DFT results

[r2SCAN+rVV10] single Al atom on free-standing monolayer 1H-WS2 with one S of the top layer substituted by O, at the top of the penetration barrier: shortest Al-W distance = 2.34 Å, structural deformation energy of the sheet = 7.90 eV